At the r²SCAN+rVV10 with HSE06 band edges level, the Si$_{Al}$ defect in AgCuAl$_{2}$Te$_{4}$ (space group #82) (2b position, fractional coordinates 0, 0, 0.5, optimal growth conditions for forming the defect) (remark: further charges may be stable) shows a defect formation energy with E$_{F}$ halfway between the VBM and CBM of 0.92 eV.
According to hybrid DFT (HSE06), the (001) face of lecontite (NH$_{4}$NaSO$_{4}$·2H$_{2}$O) (H termination above H and 2 O, from the bulk band edges) has a valence band maximum below the vacuum level of 7.90 eV.
At the r²SCAN+rVV10 level, Y$_{2}$NBr$_{3}$ (space group #12) shows a calculated single-layer band gap of 2.27 eV and a calculated minimum direct band gap of the monolayer of 2.70 eV.
According to DFT (r2SCAN), the (001) surface of MgNiIr (space group Imma) (ending in 2 Ni over Mg) has an electron work function of 4.32 eV.
At the DFT (r2SCAN) level, the Zn$_{3}$MnSe$_{4}$(102) surface (space group #121) (Zn$_{3}$MnSe$_{4}$ termination above Zn$_{3}$MnSe$_{4}$, from the bulk band edges) shows a valence band maximum below the vacuum level of 5.80 eV.
At the r²SCAN with HSE06 band edges level, K on Ba's site in BaCaO2 (space group Pnma) (remark: further charges may be stable) shows an unpaired electron number in the q = 0 state of 1 and an unpaired electron number in the q = -1 state of 0.00.
According to r²SCAN with HSE06 band edges, the Ba$_{Rb}$ defect in RbLaW$_{2}$O$_{8}$ (space group #12) (remark: further charges may be stable) has a 0–0 transition energy for hole capture starting from charge state 0 of 4.16 eV, a reorganisation energy λ for hole capture by a centre of charge 0 of 1.01 eV, a mean phonon energy E$_{ph}$ for capture of a hole by the 0 charge state of 76 meV, a lower-bound Huang-Rhys factor for capture of a hole by the defect with charge 0 of 13.3, a classical energy barrier for hole capture by multiphonon emission at charge 0 of 2.45 eV and a luminescence band maximum for radiative capture of a hole by the defect with charge 0 of 3.15 eV.
At the PBE0 level, Al on In's site in bixbyite In2O3 (space group Ia-3) shows an ε(+/0) − E$_{v}$ of 0.79 eV.
According to r²SCAN+rVV10, monoclinic Cu$_{2}$HgS$_{2}$SnTe$_{2}$(001) surface (space group C2, no. 5) (terminated by half a layer of Te, with Hg beneath and, on the other side, terminated by half a layer of Te, with Cu beneath) has an average surface formation energy of 0.50 J/m^2 and an average tensile surface stress (τ$_{11}$ + τ$_{22}$)/2 of 0.9 N/m.
According to hybrid DFT (HSE06), the C$_{4}$H$_{4}$BrCsN$_{2}$O$_{3}$(111) surface (space group #14) (H termination above OHBr, from the bulk band edges) has a valence band maximum below the vacuum level of 6.64 eV.
According to r²SCAN with HSE06 band edges, O on F's site in SmOF (space group R-3m) has an unpaired electron number in the q = 0 state of 1 and an unpaired electron number in the q = -1 state of 0.00.
At the DFT (r2SCAN) level, the Gd$_{2}$GeO$_{5}$(10$\bar{1}$) surface (space group #14) (O termination above O and O, from the bulk band edges) shows a valence band maximum below the vacuum level of 6.67 eV.
At the DFT (r2SCAN) level, the CaV$_{3}$Sb$_{4}$(011) surface (space group #69) (Sb termination above Sb and V) shows an electron work function of 4.38 eV.
At the r²SCAN+rVV10 level, TaMo$_{4}$S$_{10}$ (space group #1) shows an exfoliation energy per unit area of 26.1 meV/Å², an energy of exfoliation of 78 meV per atom, a monolayer density of states at the Fermi level of 0.30 per eV per atom, a work function of the layer of 6.06 eV and a monolayer thickness t (top to bottom atomic plane) of 3.10 Å.
At the DFT (r2SCAN) level, the LiDySn(0001) surface (space group #186) (a half layer of Dy termination above 3 Li) shows an electron work function of 2.19 eV.
According to DFT (r2SCAN), the (101) surface of Zr2PdSb3 (space group P-4m2) (ending in Sb over Pd) has an electron work function of 4.38 eV.